[LDA] tetragonal Zr5TiZn2In4 intermetallic in I4/mmm (remark: doubtful: it includes the strain energy of another functional's geometry): energy of mixing from Zr3ZnIn2 and Ti3ZnIn2 in the P4/mmm structure = 7.123 meV/atom